DFT results

- HfF4(100), ligand transfer F* + BCl3 → Cl* + BFCl2, which hands Cl to a top Hf atom (originally bonded to 6 F; already with 2 Cl in place of as many F), 1.52 nm² cell: transition-state theory on ωB97M-V//r2SCAN+rVV10 (remark: r2SCAN+rVV10 missed its lab check on barriers; other bonds change too) log10(rate/s⁻¹) per free site, from the gas at 1 Torr and 150 °C -1.8, log10(rate/s⁻¹) per free site, from the gas at 1 Torr and 250 °C -1.2, log10(rate/s⁻¹) per free site, from the gas at 1 Torr and 350 °C -0.9, base-10 logarithm of the forward rate constant in s⁻¹ at 150 °C, with the adsorbed state as the initial state 5.6, base-10 logarithm of the forward rate constant in s⁻¹ at 250 °C, with the adsorbed state as the initial state 6.7, base-10 logarithm of the forward rate constant in s⁻¹ at 350 °C, with the adsorbed state as the initial state 7.4
- Si0.5Ge0.5(100) 2×1 with a single Cl bonded to each dimer atom, etch step (*Ge)(*Si)GeCl2 + Cl(g) → (*Si)GeCl3 + *Ge• (Cl• breaking the Ge-Ge back bond; once the site has reacted with 1 Cl2), at a site where one Ge atom starts bonded to Cl at 2.18, Cl at 2.27, Si at 2.44, Ge at 2.53 Å, 1.22 nm² cell: transition-state theory on RPBE//r2SCAN+rVV10 (remark: r2SCAN+rVV10 missed its lab check on barriers; includes the strain of a crowded layer; one random arrangement of the alloy; semilocal DFT tends to lower or remove radicals' barriers; the saddle may be that of another motion) base-10 logarithm of the forward rate constant in s⁻¹ at 25 °C, with the adsorbed state as the initial state 6.7, base-10 logarithm of the forward rate constant in s⁻¹ at 250 °C, with the adsorbed state as the initial state 9.0
- WSSe homobilayer with atomic sequence S-W-Se-Se-W-S from the bottom, on the sliding pathway from AbA BcB to AbA CaC, at +4% biaxial strain, sites lettered from the bottom, anions in capitals: optB86b-vdW (remark: not checked against measurements; sensitive to the choice of valence shells) interlayer binding energy 23.84 meV/Å^2, interlayer sliding barrier 16.75 meV per unit cell, interlayer sliding barrier per unit area 1.713 meV/Å^2, peak shear stress between the layers 447 MPa
- amorphous In-Ga oxide (In:Ga = 3:1), O atom (bonded to 3 In and 1 Ga; 2.23 Å from the defect) at an O vacancy (charge +2; the missing O was bonded to 2 In and 2 Ga; nearest metals Ga at 2.2 Å, Ga at 2.3 Å, In at 2.3 Å, In at 2.4 Å and Ga at 3.6 Å): r2SCAN (remark: such values missed their lab check; a learned potential made the glass) ¹⁷O NMR quadrupolar coupling parameter C_Q 2.90 MHz, η (EFG) 0.31